DFT results

optB86b-vdW predicts that the B2 FeAl(110) surface (slab thickness = 10.2 Å) (remark: doubtful: it includes the strain energy of another functional's geometry) has a surface energy of 2.33 J/m².

SevenNet-l3i5 (machine-learned potential) predicts that the BaZnOS(100) surface [Cmcm] (slab thickness = 9.8 Å) has a surface energy of 0.55 J/m².

SevenNet-0 (machine-learned potential) gives the ordered In<sub>0.5</sub>Al<sub>0.5</sub>N(10-10) surface [R-3m] (slab thickness = 5.4 Å) a surface energy of 1.37 J/m².

DFT-PBEsol gives the In<sub>4</sub>GaP<sub>3</sub>As<sub>2</sub>(11-20) surface [R3m] (slab thickness = 6.2 Å) a surface energy of 0.64 J/m².

DFT-r2SCAN predicts that the (001) surface of rock-salt YN [Fm-3m] (9.7 Å film) has a surface energy of 1.14 J/m².

PET-OMat-S (machine-learned potential) predicts that the Nb<sub>2</sub>RuPt(110) surface [P4/mmm] (slab thickness = 8.1 Å) has a surface energy of 2.15 J/m².

DFT-r2SCAN predicts that the Na3As-type Li<sub>3</sub>P(11-20) surface (slab thickness = 4.2 Å) (remark: doubtful: it includes the strain energy of another functional's geometry) has a surface energy of 0.63 J/m².

PET-MAD-S 1.6 (machine-learned potential) gives the Al<sub>5</sub>P<sub>3</sub>N<sub>2</sub>(11-20) surface [R3m] (slab thickness = 3.6 Å) a surface energy of 0.38 J/m².

MEAM (force field) predicts that the PtNi<sub>2</sub>(100) surface [Immm] (slab thickness = 6.7 Å) has a surface energy of 2.14 J/m².

DFT-PBEsol predicts that the RbAgHfTe<sub>3</sub>(010) surface [P2<sub>1</sub>/m] (slab thickness = 8.3 Å) has a surface energy of 0.33 J/m².

AM05 predicts that the RhCo(11-20) surface [R-3m] (slab thickness = 6.6 Å) (remark: doubtful: it includes the strain energy of another functional's geometry) has a surface energy of 2.78 J/m².

optB88-vdW predicts that the FeB-type ZrSi(100) surface (slab thickness = 10.4 Å) has a surface energy of 2.47 J/m².

DFT-PBEsol predicts that the GeSi<sub>2</sub>N<sub>4</sub>(010) surface [P2<sub>1</sub>/m] (slab thickness = 4.4 Å) has a surface energy of 2.72 J/m².

PBE+U gives the ilmenite-type MgTiO<sub>3</sub>(0001) surface (slab thickness = 9.2 Å) (remark: doubtful: it includes the strain energy of another functional's geometry) a surface energy of 1.06 J/m².

PET-OMAD-S (machine-learned potential) predicts that the (0001) surface of CaMg2Sb2 [P-3m1] (14.9 Å film) has a surface energy of 0.57 J/m².

PBE+D3 predicts that the γ-CuBr(110) surface (slab thickness = 12.1 Å) (remark: doubtful: it includes the strain energy of another functional's geometry) has a surface energy of 0.30 J/m².

DFT-r2SCAN gives the (100) surface of TiSi [Cmmm] (5.4 Å film) (remark: doubtful: it includes the strain energy of another functional's geometry) a surface energy of 1.58 J/m².

DFT (LDA) predicts that the cuprite Cu<sub>2</sub>O(111) surface (slab thickness = 12.2 Å) (remark: doubtful: it includes the strain energy of another functional's geometry) has a surface energy of 1.37 J/m².

PBE+U gives the tetragonal zircon BiVO<sub>4</sub>(110) surface (slab thickness = 10.5 Å) a surface energy of 0.49 J/m².

RPBE gives the (0001) surface of Ni3Sn [P63/mmc] (8.4 Å film) (remark: doubtful: it includes the strain energy of another functional's geometry) a surface energy of 1.09 J/m².

PET-OMat-S (machine-learned potential) gives the alpha-Ti(11-20) surface [P6<sub>3</sub>/mmc] (slab thickness = 7.3 Å) a surface energy of 1.82 J/m². As measured, Ti (P63/mmc) has a mean surface energy of 1.7 J/m².

DFT-PBEsol gives the Heusler MnNi<sub>2</sub>Sn(110) surface (slab thickness = 4.2 Å) a surface energy of 1.49 J/m².

DFT-PBE gives the B1 NbC(001) surface (slab thickness = 6.7 Å) a surface energy of 1.45 J/m². As measured, NbC (Fm-3m) has a mean surface energy of 2.35 J/m².

MACE-MPA-0 (machine-learned potential) gives the PdNi<sub>4</sub>(10-11) surface [R-3m] (slab thickness = 6.6 Å) a surface energy of 2.20 J/m².

DFT-PBE predicts that the (110) surface of rock-salt PbSe [Fm-3m] (8.6 Å film) (remark: doubtful: it includes the strain energy of another functional's geometry) has a surface energy of 0.27 J/m².

MEAM (force field) predicts that the fct CoPt(110) surface (slab thickness = 5.7 Å) has a surface energy of 2.41 J/m².

MS2 predicts that the ordered Hf<sub>0.5</sub>Ti<sub>0.5</sub>Ge(010) surface [Amm2] (slab thickness = 5.7 Å) (remark: doubtful: it includes the strain energy of another functional's geometry) has a surface energy of 1.88 J/m².

PET-OMat-S (machine-learned potential) gives the orthorhombic FeSe<sub>2</sub>(010) surface (slab thickness = 11.6 Å) a surface energy of 0.83 J/m².

DFT-PBE gives the PtAu(10-10) surface [R-3m] (slab thickness = 4.1 Å) a surface energy of 1.22 J/m².

DFT-PBEsol predicts that the AlCu(10-10) surface [R-3m] (slab thickness = 6.4 Å) has a surface energy of 1.14 J/m².

PET-OMAD-S (machine-learned potential) gives the face-centered cubic Pd(001) surface (slab thickness = 9.7 Å) a surface energy of 1.77 J/m². In the lab, Pd (fcc, Fm-3m) shows a mean surface energy of 2.1 J/m².

DFT-PBEsol gives the MoCrC<sub>2</sub>(10-10) surface [P-3m1] (slab thickness = 9.7 Å) (remark: doubtful) a surface energy of 2.44 J/m².